[HSE06] Na2USb2S6 (C2/m): calculated band gap = 2.11 eV
[r2SCAN] SrPd4Cu2Ga (R-3m): states at the Fermi level = 0.26 per eV per atom
[r2SCAN] rhombohedral MgHfP₂ (R-3m): plasma frequency = 2.28 eV, rms Fermi velocity = 5.23 ×10⁵ m/s, resistivity times mean free path = 50.9 ×10⁻¹⁶ Ω m², lowest plasma frequency = 2.03 eV, highest plasma frequency = 2.40 eV, resistivity times mean free path along best axis = 46.9 ×10⁻¹⁶ Ω m²
[r2SCAN] Nd2SiO4Se (Pbcm): electron effective mass = 1.40 electron masses
[r2SCAN] CaAg (Pm-3m): wavelength (dip in reflectance) = 720 nm, reflectance (dip in reflectance) = 59 %
[r2SCAN] HfCo4Al (F-43m): formation energy = -0.28 eV per atom
[r2SCAN] monoclinic SrHf₂F₁₀ (C2/c): nearest neighbours (Hf–F) = 1.97 Å, nearest neighbours (Sr–F) = 2.47 Å
[r²SCAN+U] Cr2OCl2 (Fddd): volume = 18.9 Å³ per atom
[r2SCAN] Ni9PdAl2 (P4/mmm): field gradient Vzz (Pd) = -1.46 ×10²¹ V/m², field gradient's asymmetry (Pd) = 0.00, quadrupole coupling size (Pd) = 23.2 MHz, highest NQR line (Pd) = 6.97 MHz, field gradient Vzz (Al) = -0.14 ×10²¹ V/m², field gradient's asymmetry (Al) = 0.00
[r2SCAN] ScPd2Pb (Fm-3m): formation energy = -0.69 eV per atom
[r2SCAN] V2PdPt (P4/mmm): unscreened plasma energy of free electrons = 4.61 eV, least unscreened plasma energy over polarisations = 4.19 eV, lowest plasmon = 11.46 eV, sunlight absorbed by an opaque piece = 38 %, daylight through a 10 nm film = 14 %, width of hyperbolic range = 0.00 eV
[r2SCAN] MoAlB MAB phase: permittivity at 633 nm (ε1) = 18, permittivity at 633 nm (ε2) = 12